| formula | space group | functional | enthalpy of formation [eV per atom] |
|---|---|---|---|
| Sc₄Co₂NiGa | R-3m, #166 | r2SCAN | -0.45 |
| Sc₄MgRu₅ | P4/mmm, #123 | r2SCAN | -0.39 |